Calculated properties

compound & symmetry & case & functional & remark & result & experimental value \\
\hline
P3 Pd7 Sc1 Sr2 & I-4m2, No. 119 & point defect Ba$_{\mathrm{Sr}}$, 1 in 4 & PET-OMat-S (machine-learned potential) & - & energy of substitution 0.54 eV & - \\
ScTiSnN & P-3m1 & - & DFT-HSE06 & - & electronic density of states near the Fermi level (within about 0.4 eV) 0.382 states/eV per atom & - \\
Cs3AuO & P63/mmc & neutral O vacancy, 30-atom cell, from the pure elements & DFT-PBEsol & - & E$_{f}$ 3.45 eV & - \\
Eu1 F7 Sn1 (001) surface & P2$_{1}$, No. 4 & 8.1 Å film & DFT-HSE06 & - & calculated bandgap energy 4.84 eV & - \\
Ge1 O8 Ti1 Zr2 & P2, No. 3 & point defect Pd$_{\mathrm{Ge}}$, 1 in 4 & DFT-HSE06 & - & calculated maximum gap around the Fermi energy 3.549 eV; calculated occupied-unoccupied gap 3.549 eV & - \\
MgGaAlSe3Te & P1 & neutral Ga-on-Te antisite, 35-atom cell & DFT-HSE06 & - & calculated maximum gap around the Fermi energy 1.276 eV; calculated occupied-unoccupied gap 1.276 eV; total magnetic moment per cell 1 Bohr magnetons; max. atomic spin moment m$_{s}$ 0.212 Bohr magnetons & - \\
Ga2 Mg1 Zr1 & P4/mmm, No. 123 & - & DFT-r2SCAN & - & a-axis length 4.224 angstrom; c-axis length 3.996 angstrom & - \\
Co5 Ta1 (100) surface & Cmmm, No. 65 & 7.1 Å film & DFT-PBEsol & - & calculated bandgap energy 0.00 eV & - \\
Au3 In2 Ni2 Pd2 & Cm, No. 8 & - & HSEsol & - & electronic density of states near the Fermi level (within about 0.4 eV) 0.305 states/eV per atom; mixing energy relative to Pd$_{4}$Au$_{3}$In$_{2}$ and Ni$_{4}$Au$_{3}$In$_{2}$ in the C2/m structure 26.59 meV atom⁻¹ & - \\
S5 Sc6 Si1 & C2/m, No. 12 & - & DFT-HSE06 & doubtful: it includes the strain energy of another functional's geometry & formation energy -1.87 eV atom⁻¹ & - \\
Bi1 I1 Sr2 & R-3m, No. 166 & - & PET-MAD-S 1.6 (machine-learned potential) & - & Voigt–Reuss–Hill shear modulus 14.23 GPa; Hill Young's modulus E$_{H}$ 34.96 GPa; c$_{11}$ 43.55 GPa; c$_{12}$ 12.83 GPa; c$_{13}$ 12.54 GPa; c$_{33}$ 31.93 GPa & - \\
ordered InAs$_{0.75}$Sb$_{0.25}$ & P1, No. 1 & neutral point defect As$_{\mathrm{Sb}}$, 32-atom cell, from the pure elements & MS0 & doubtful: it includes the strain energy of another functional's geometry & E$_{f}$ -0.30 eV & - \\
YZrAs & P4/nmm & (100) surface, 8.1 Å film & DFT-r2SCAN & - & E$_{surf}$ 1.47 J/m^2 & - \\
Ge2 Ni1 Pd3 Si2 & Pm, No. 6 & - & DFT-r2SCAN & - & mean separation ⟨d⟩ between germanium and its 6 closest neighbors 2.509 angstrom; mean separation ⟨d⟩ between silicon and its 6 closest neighbors 2.507 angstrom & - \\
Cu3 Ge1 O4 & - & (010) slab, about 11 Å thick (on the ordered crystal's own axes), with Se for the outermost O & DFT-HSE06 & doubtful & work function 5.07 eV & - \\
Al1 As2 In2 P1 & Pm, No. 6 & - & DFT-HSE06 & - & calculated bandgap energy 1.10 eV & - \\
Y3Pt2AuZn3 & - & (10-10) film, about 13 Å thick, with La for the outermost Y & rVV10 & - & work function 3.14 eV & - \\
Ni6 P2 Sr1 & P4/mmm, No. 123 & neutral point defect Vac$_{\mathrm{P}}$, 36-atom cell, from the pure elements & SevenNet-0 (machine-learned potential) & - & E$_{f}$ 2.58 eV & - \\
Ag3 Cd2 Cu1 Si2 Te8 & C2, No. 5 & - & DFT-r2SCAN & - & calculated bandgap energy 0.60 eV & - \\
Hg1 Pb4 Se5 & C2/m, No. 12 & - & DFT-PBEsol & - & volume 27.3 Å^3/atom & - \\
Mn3 Si1 Ta2 (10-10) surface & P6$_{3}$/mmc, No. 194 & 8.3 Å film & PET-OMat-S (machine-learned potential) & - & E$_{surf}$ 2.84 J/m^2 & - \\
Mn1 Se4 Si1 Tl2 (100) surface & I-42m, No. 121 & 11.9 Å film & DFT-PBEsol & not the ground state & max. atomic spin moment m$_{s}$ 4.242 Bohr magnetons & - \\
Cu7 Zn2 & - & (10-10) slab, about 12 Å thick, with Ni for the outermost Cu & OFR2 & - & work function 4.66 eV & - \\
Ga1 Mn8 Zr3 & P3m1, No. 156 & neutral point defect Vac$_{\mathrm{Zr}}$ (next to 12 Mn and 4 Zr), 36-atom cell, from the pure elements & PET-OMat-S (machine-learned potential) & - & E$_{f}$ 3.25 eV & - \\
O5 V1 Y2 & C2/c, No. 15 & point defect Sb$_{\mathrm{V}}$, 1 in 4 & DFT-r2SCAN & - & total magnetic moment per cell 2 Bohr magnetons; max. atomic spin moment m$_{s}$ 0.771 Bohr magnetons & - \\
H1 In1 K1 (11-20) surface & R-3m, No. 166 & 5.1 Å film & DFT-HSE06 & - & calculated smallest direct gap 0.712 eV & - \\
L21 MnPd$_{2}$In & - & - & AM05 & - & electronic density of states near the Fermi level (within about 0.2 eV) 0.481 states/eV per atom; avg. Fermi velocity v$_{F}$ 7.072 10⁵ m/s; spin polarisation near the Fermi level -23.49 %; max. atomic spin moment m$_{s}$ 3.903 Bohr magnetons & ordered moment 4.3 μB (cubic, for Mn, 4.2 K) \\
BaMgAu2Ga & I-4m2 & Cd substituting for Au, 1 in 10 & DFT-PBEsol & - & energy of substitution 0.92 eV & - \\
Bi1 In2 Ni1 Pd1 (11-20) surface & P3m1, No. 156 & 6.7 Å film & DFT-r2SCAN & - & calculated bandgap energy 0.00 eV & - \\
Cr1 Ta4 & - & (100) slab, about 7 Å thick ({210} on the underlying cubic axes) & WC & - & work function 4.04 eV & - \\
Pd2AuZn & - & (110) film, about 9 Å thick, with Cu for the outermost Au & HSE03 & - & calculated bandgap energy 0.00 eV & - \\
Sn1 Te4 Zr1 (110) surface & Imma, No. 74 & 8.4 Å film & DFT-r2SCAN & - & E$_{surf}$ 0.20 J/m^2 & - \\